Simulation summary

We ran ωB97X-D3(BJ) on the product complex of the gas-phase reaction Hf(CH3)2Cp2 + SiCl(OSiH3)3 → Hf(CH3)2CpCl + Si(OSiH3)3(cyclo[CHCHCHCHCH]) (singlet; second reactant: a molecular model of a chloride; surface modeled: silica) and found that its silicon–carbon distance for the bond that the reaction forms is 1.87 Å and its MBO(Si–C) for the bond formed during the reaction is 0.96.

We ran B3LYP-D4/C-PCM on the third transition state in the aqueous cleavage of the Si-C bond of SiF3-C6H5 (a cluster model of a low-k film, as made or after a plasma) by F⁻ (3 further explicit waters, etchant at 1 mol/L, associative path; at this point: Si-C breaks and H transfer) and found that its Si(central)–C(leaving) bond length is 2.176 Å and its magnitude of the imaginary wavenumber is 1322 1/cm.